Computed values

Task: estimate the transition-state theory on optB88-vdW//r2SCAN+rVV10 result for the reaction [C6H6N]* + HfCp2Me2 → Me* + [C6H6N]Hf(C5H5)2Me* (HfCp2Me2 = bis(cyclopentadienyl)dimethylhafnium) at a full inhibitor layer of aniline (bound by aniline → C6H6N* + ½ H2; 2.7 per nm²) on bare W(110) slab (1.48 nm² cell, gas at 10 Pa) (remark: not checked against measurements; from a constrained structure, not a true saddle; with estimated vibrations).
Answer: log10(k_rev/s⁻¹) at 250 °C 8.9

Q: What does r2SCAN+rVV10 give for the reaction MoOCl4 → MoOCl3* + Cl* on hydroxylated monoclinic HfO2(-111), with 2.3 terminal OH and 2.3 bridging OH per nm² (1.31 nm² cell) (remark: this method missed its lab check on barriers; a higher saddle may lie on the way; a lower path may exist; includes a surface proton's move; other bonds change too; the adsorbed molecule has a nearly broken bond)?
A: The activation barrier relative to the adsorbed state is 0.55 eV.

Q: What does transition-state theory on r2SCAN+rVV10 give for the reaction [C7H5O2]* + Ru(tmm)(CO)3 → [C7H5O2]Ru(tmm)(CO)2* + CO (Ru(tmm)(CO)3 = tricarbonyl(trimethylenemethane)ruthenium) at a full inhibitor layer of benzoic acid (bound by PhCOOH + OH* → C7H5O2* + H2O; 3.4 per nm²), less one molecule per cell, on amorphous SiO2 surface bearing 4.1 OH groups per nm² (1.45 nm² cell, gas at 10 Pa) (remark: not checked against measurements; an unconfirmed saddle; one patch of a glass that a learned potential made; the slab has a lower form; with estimated vibrations)?
A: The log₁₀ of the net reaction rate per surface site (s⁻¹) at 150 °C, side reactions ignored is -12.1, the log₁₀ of the net reaction rate per surface site (s⁻¹) at 250 °C, side reactions ignored is -9.7 and the log₁₀ of the net reaction rate per surface site (s⁻¹) at 350 °C, side reactions ignored is -8.1.

Q: What does r2SCAN+rVV10 give for the reaction Ru(EtCp)2 → C14H17Ru* + H* (by C-H scission, and then H2O leaves to the gas; Ru(EtCp)2 = bis(ethylcyclopentadienyl)ruthenium) at a full inhibitor layer of butanethiol (bound by BuSH + OH* → C4H9S* + H2O; 4.1 per nm²), less one molecule per cell, on amorphous MoO3 with 4.1 OH per nm² (a model of molybdenum's native oxide) (1.46 nm² cell) (remark: not checked against measurements; one patch of a glass that a learned potential made)?
A: The ΔE_TS (vs. separated reactants) is 0.95 eV, the activation barrier relative to the adsorbed state is 1.95 eV, the change in transition-state energy on inhibition, inhibited minus uninhibited, most favourable site on each surface is 0.90 eV, the adsorbed-product state energy with respect to the isolated reactants is -0.03 eV and the net reaction energy with reactants and products at infinite separation is 1.72 eV.